Simulation summary

At the r²SCAN+rVV10 with HSE06 band edges level, the point defect F(O) in Ba2OTe (P4/nmm) (at the allowed chemical potentials that minimize its formation energy) (remark: further charges may be stable) shows a defect formation energy with EF halfway between the VBM and CBM of -1.35 eV.
At the r²SCAN+rVV10 level, CaYAuTe3 (C2/m) shows an electric field gradient Vzz at Au of 9.68 ×10²¹ V/m², an electric field gradient asymmetry η at the gold nucleus of 0.69, an Au NQCC (absolute value) of 128 MHz and a highest Au NQR frequency of 68.9 MHz.
At the r²SCAN with HSE06 band edges level, the point defect Ni(Zr) in K2NiF4-type Ba2ZrO4 (at the allowed chemical potentials that minimize its formation energy) (remark: further charges may be stable) shows an energy of formation for net charge 0 with the electron chemical potential at the VBM of 0.89 eV.
According to r²SCAN + SOC, electron transport in Sr2InF7 (P2_1/c) has a Seebeck coefficient at 900 K and a carrier concentration of 1e+21 cm⁻³ of -51 μV K⁻¹.
According to r²SCAN shifted to the HSE06 gap, La2TiVS6 (P2_1/c) has an α at 589 nm (direct transitions only) of 8.2 per μm.
At the r2SCAN level, the 193Ir Mössbauer spectrum of BaIrAl2 (R-3m) shows an iridium quadrupole splitting Δ of 2.36 mm/s, an electric field gradient Vzz at Ir of 15.3 ×10²¹ V/m² and an electric field gradient asymmetry η at the iridium nucleus of 0.00.
According to r2SCAN, a-Sr0.8Si0.2O1.2/1L MoS2 (remark: a learned potential made the glass; this method failed its lab check) has an insulator density of 4.058 g/cm3 and an optical dielectric constant of the insulator of 2.974.
According to r2SCAN, Cu5Si2S7 (Cc) has a minimum unscreened ħω_p over polarizations of 1.06 eV.
According to r2SCAN, YNi2Ga2 (P4/nmm) has a 66 component of the elastic stiffness tensor in Voigt notation of 38.6 GPa.
According to r2SCAN, IrCu4Zn5 (P4/mmm) has an electric field gradient Vzz at Ir of 8.75 ×10²¹ V/m², an electric field gradient asymmetry η at the iridium nucleus of 0.00, an Ir NQCC (absolute value) of 173 MHz and a highest Ir NQR frequency of 86.3 MHz.
At the r²SCAN with HSE06's shift level, Se76As15In9 glass shows a computed Tauc optical gap of 1.442 eV.
According to r2SCAN, Ti2Ni2IrPtGa2 (Pm) has a mean Bader basin volume V_Bader of Ti of 9.2 Å3, a mean Bader basin volume V_Bader of Ni of 12.7 Å3, a mean Bader basin volume V_Bader of Ir of 20.4 Å3, a mean Bader basin volume V_Bader of Pt of 20.3 Å3 and a mean Bader basin volume V_Bader of Ga of 12.4 Å3.